DFT results

| formula | symmetry | case | theory | remark | result |
|---|---|---|---|---|---|
| β-gallium(III) oxide | - | gallium-site zinc, Ga site with 4 O ligands, mean bond length 1.84 Å, net spin moment 2 μB when the charge is +1 and 1 μB when it is 0, metastable geometry at charge 0 | r2SCAN | one charge would lose its carrier to a band; from an extrapolated curve; such barriers missed their lab check, and real ones can be far lower | classical barrier to electron trapping by the defect in charge state +1, from configuration-coordinate curves 1.63 eV; Marcus-theory energy barrier to electron capture, initial charge +1 1.97 eV |
| monoclinic hafnia | P2$_1$/c, no. 14 | vacancy on the hafnium sublattice paired with hafnium-site tungsten, overall spin moment 2 μB when the defect charge is +2, 1 μB when it is +1 | HSE06 | the same atoms are lower as another defect; the pair isn't bound at some charges; the host also self-traps holes; from an extrapolated curve; such barriers missed their lab check, and real ones can be far lower | hole capture barrier E$_b$ (classical, CCD, initial charge state q = +1) 0.06 eV; Marcus barrier height for hole trapping at the defect with charge +1 0.07 eV |